Task: estimate the r2SCAN, against HSE06's band edges result for beryllium at an interstitial site in cubic O₈SnZr₃ (P-43m).
Answer: defect's donor level, below the conduction-band bottom 0.52 eV and defect's deepest level, from the nearer band edge 0.71 eV

Q: What does r2SCAN, against HSE06's band edges give for phosphorus at an interstitial site in tetragonal InS (indium monosulfide) (I4/mmm)?
A: The defect's donor level, below the conduction-band bottom is 0.15 eV, the defect's acceptor level, above the valence-band top is 0.47 eV and the defect's deepest level, from the nearer band edge is 0.15 eV.

Q: What does r2SCAN+rVV10, against HSE06's band edges give for a native sulfur interstitial in alacranite (As₈S₉)?
A: The defect's donor level, below the conduction-band bottom is 2.10 eV, the defect's acceptor level, above the valence-band top is 2.08 eV and the defect's deepest level, from the nearer band edge is 0.32 eV.

Task: estimate the r2SCAN, against HSE06's band edges result for interstitial V in Cd2GeSiP4 (I-4).
Answer: defect's donor level, below the conduction-band bottom 0.79 eV, defect's acceptor level, above the valence-band top 1.76 eV and defect's deepest level, from the nearer band edge 0.81 eV

Q: What does a hydrogen-like model (on r2SCAN's band mass) give for zinc at an interstitial site in tetragonal AgCuHgSe₄Sn (I-4) (remark: a hydrogen-like estimate)?
A: The defect's donor level, below the conduction-band bottom is 0.00 eV and the defect's deepest level, from the nearer band edge is 0.01 eV.

Q: What does r2SCAN, against HSE06's band edges give for a vanadium atom occupying a silicon lattice site in tetragonal ordered Cd₀.₅Zn₀.₅SiP₂ (I-4)?
A: The defect's donor level, below the conduction-band bottom is 1.66 eV, the defect's acceptor level, above the valence-band top is 1.02 eV, the defect's deepest level, from the nearer band edge is 1.02 eV, the peak of the defect's emission is 0.97 eV and the defect's classical barrier to capture is 1.61 eV.

Q: What does r2SCAN, against HSE06's band edges give for a barium atom occupying an erbium lattice site in olivine-type Er₂S₄Zn (remark: 4f levels left out)?
A: The defect's donor level, below the conduction-band bottom is 2.96 eV, the defect's acceptor level, above the valence-band top is 0.40 eV and the defect's deepest level, from the nearer band edge is 0.40 eV.

Q: What does r2SCAN, against HSE06's band edges give for copper at an interstitial site in triclinic Bi₇O₁₈Ta₃ (P1)?
A: The defect's donor level, below the conduction-band bottom is 0.94 eV, the defect's deepest level, from the nearer band edge is 1.78 eV and the defect's acceptor level, above the valence-band top is 2.72 eV.

Task: estimate the r2SCAN, against HSE06's band edges result for As on Mo's site in YMoN3 (C2/c).
Answer: defect's donor level, below the conduction-band bottom 1.64 eV, defect's acceptor level, above the valence-band top 1.34 eV and defect's deepest level, from the nearer band edge 1.34 eV

Q: What does r2SCAN+rVV10, against HSE06's band edges give for As on Se's site in MgCdSe2 (P-4m2)?
A: The defect's donor level, below the conduction-band bottom is 2.15 eV, the defect's acceptor level, above the valence-band top is 1.04 eV, the defect's deepest level, from the nearer band edge is 1.04 eV, the peak of the defect's emission is 1.02 eV and the defect's classical barrier to capture is 0.60 eV.

Task: estimate the r2SCAN, against HSE06's band edges result for fluorine at an interstitial site in trigonal Bi₂Mg₄O₉ (P-3c1).
Answer: defect's donor level, below the conduction-band bottom 0.83 eV, defect's acceptor level, above the valence-band top 2.02 eV and defect's deepest level, from the nearer band edge 1.29 eV

Task: estimate the r2SCAN, against HSE06's band edges result for lithium at an interstitial site in trigonal Ca₄O₉Ta₂ (P-3c1).
Answer: defect's donor level, below the conduction-band bottom 1.06 eV, defect's acceptor level, above the valence-band top 5.20 eV and defect's deepest level, from the nearer band edge 1.06 eV

Q: What does a hydrogen-like model (on r2SCAN's band mass) give for zinc at an interstitial site in tetragonal BiLuO₄ (P4/nbm) (remark: a hydrogen-like estimate)?
A: The defect's donor level, below the conduction-band bottom is 0.00 eV and the defect's deepest level, from the nearer band edge is 0.01 eV.

Q: What does r2SCAN+rVV10, against HSE06's band edges give for nickel at an interstitial site in tetragonal Ag₃Hg₂In₃Te₈ (P-4)?
A: The defect's donor level, below the conduction-band bottom is 0.19 eV and the defect's deepest level, from the nearer band edge is 0.19 eV.

Q: What does a hydrogen-like model (on r2SCAN's band mass) give for a carbon atom occupying a bismuth lattice site in orthorhombic Bi₂O₂S (bismuth oxysulfide) (Pnnm) (remark: a hydrogen-like estimate)?
A: The defect's donor level, below the conduction-band bottom is 0.00 eV.

Task: estimate the r2SCAN, against HSE06's band edges result for hydrogen at an interstitial site in phenacite-type lithium molybdate.
Answer: defect's donor level, below the conduction-band bottom 1.75 eV, defect's deepest level, from the nearer band edge 1.75 eV, defect's acceptor level, above the valence-band top 5.23 eV and formation energy of interstitial H⁺ at the valence-band top, from H2 gas -2.28 eV

Task: estimate the r2SCAN, against HSE06's band edges result for iron at an interstitial site in kyanite (Al₂O₅Si) (P-1).
Answer: defect's donor level, below the conduction-band bottom 1.58 eV, defect's acceptor level, above the valence-band top 6.20 eV and defect's deepest level, from the nearer band edge 3.62 eV

Task: estimate the r2SCAN+rVV10, against HSE06's band edges result for an antimony atom occupying a selenium lattice site in rhombohedral ordered Mg₀.₅Hg₀.₅Se₀.₅S₀.₅ (R3m).
Answer: defect's donor level, below the conduction-band bottom 1.03 eV, defect's acceptor level, above the valence-band top 0.75 eV and defect's deepest level, from the nearer band edge 0.49 eV

Q: What does r2SCAN, against HSE06's band edges give for sodium at an interstitial site in rhombohedral MgZrO₃ (magnesium zirconate) (R3c)?
A: The defect's donor level, below the conduction-band bottom is 0.99 eV and the defect's deepest level, from the nearer band edge is 0.99 eV.

Task: estimate the r2SCAN, against HSE06's band edges result for a vanadium atom occupying a gallium lattice site in monoclinic ordered Ga₀.₇₅Al₀.₂₅N (Pm).
Answer: defect's donor level, below the conduction-band bottom 1.54 eV and defect's deepest level, from the nearer band edge 1.54 eV

Q: What does r2SCAN, against HSE06's band edges give for an iron atom occupying an arsenic lattice site in tetragonal As₂Mg (I4₁22)?
A: The defect's donor level, below the conduction-band bottom is 1.17 eV, the defect's acceptor level, above the valence-band top is 1.45 eV, the defect's deepest level, from the nearer band edge is 0.32 eV, the peak of the defect's emission is 0.81 eV and the defect's classical barrier to capture is 0.46 eV.

Task: estimate the r2SCAN, against HSE06's band edges result for a germanium atom occupying an oxygen lattice site in moganite (silica) (C2/c).
Answer: defect's donor level, below the conduction-band bottom 4.27 eV, defect's acceptor level, above the valence-band top 5.47 eV, defect's deepest level, from the nearer band edge 3.50 eV, peak of the defect's emission 2.77 eV and defect's classical barrier to capture 1.27 eV

Task: estimate the a hydrogen-like model (on r2SCAN's band mass) result for sodium at an interstitial site in hexagonal cadmium selenide (remark: a hydrogen-like estimate).
Answer: defect's donor level, below the conduction-band bottom 0.02 eV and defect's deepest level, from the nearer band edge 0.02 eV

Q: What does r2SCAN, against HSE06's band edges give for interstitial Ni in Ag2BeSiS4 (I-4)?
A: The defect's donor level, below the conduction-band bottom is 2.17 eV and the defect's deepest level, from the nearer band edge is 1.22 eV.